Calculated properties

When titanium interstitial migration in cubic calcium fluoride (path: the lowest for long-range travel, charge +2) is calculated with DFT-r2SCAN (remark: the supercell may bias an open shell's anisotropy; not checked against measurements), the energy barrier to migration with the cell volume changed hydrostatically by -1.5% is 3.534 eV, the energy barrier to migration with the cell volume changed hydrostatically by +1.5% is 3.343 eV, the activation energy for migration in the most favorable orientation, (001) biaxial strain of -2% is 3.493 eV, the activation energy for migration in the most favorable orientation, (001) biaxial strain of +2% is 3.113 eV, the migration energy at -1% strain under uniaxial stress along [110], most favorable orientation is 3.380 eV and the migration energy at +1% strain under uniaxial stress along [110], most favorable orientation is 3.337 eV. We ran DFT-PBEsol on a single Zn adatom at an A step (with a square microfacet) of Pd(111) and found that its step-foot site energy referenced to the terrace is -0.826 eV.